DFT results

PBEsol gives HfSnGe₂Si₂N₈ [P1] an avg. distance from Hf to its 4 NNs of 2.033 Å. PBEsol gives hafnium(IV) silicate [P2] an avg. distance from Hf to its 4 NNs of 1.949 Å. PBEsol gives Hf₂ZrSi₃N₈ [P1] an avg. distance from Hf to its 4 NNs of 2.084 Å. PBEsol gives HfZr₃Si₄C₈ [Cm] an avg. distance from Hf to its 4 NNs of 2.210 Å and an avg. distance from Zr to its 4 NNs of 2.180 Å. LDA gives HfGeSi2N4O2 [P1] an avg. distance from Hf to its 4 NNs of 2.002 Å. PBEsol gives Cu₄Zn₂HfTiSe₈ [C2] an avg. distance from Hf to its 4 NNs of 2.519 Å and an avg. distance from Ti to its 4 NNs of 2.419 Å. PBEsol predicts that Ge₄HfSn₂SiO₁₆ [P1] has an avg. distance from Hf to its 4 NNs of 1.943 Å. PBEsol gives HfSi2N4 [Cc] an avg. distance from Hf to its 4 NNs of 2.082 Å. PBE gives Ge2HfSiN4O2 [P1] an avg. distance from Hf to its 4 NNs of 2.028 Å.